First-principles data

* AuCuSe4 [P21/m]: r²SCAN highest polar LO phonon frequency 244 1/cm
* hafnium titanate (HfTiO4) [P21212]: r²SCAN highest polar LO phonon frequency 800 1/cm
* Ca4SSe3 [P4/mmm]: r2SCAN and r2SCAN+rVV10 highest polar LO phonon frequency 313 1/cm
* CoMgNi4O8 [P-1]: r2SCAN+U and HSE06 highest polar LO phonon frequency 683 1/cm
* BaCaO6Sn2 [Pmn21]: r²SCAN highest polar LO phonon frequency 743 1/cm
* pyrochlore thulium stannate: r²SCAN highest polar LO phonon frequency 711 1/cm
* strontium peroxide (SrO2) [Pnma]: r²SCAN highest polar LO phonon frequency 884 1/cm
* double perovskite Ca2IrMgO6: r2SCAN and HSE06 highest polar LO phonon frequency 762 1/cm
* CaHfO7Si2 [C2]: r²SCAN highest polar LO phonon frequency 1097 1/cm
* HgMg2Se4Zn [I-42m]: r2SCAN and r2SCAN+rVV10 highest polar LO phonon frequency 330 1/cm
* Ge3P4 [P-43m]: r²SCAN highest polar LO phonon frequency 386 1/cm
* La(H2PO2)3·H2O [P-1]: r2SCAN and r2SCAN+rVV10 highest polar LO phonon frequency 3535 1/cm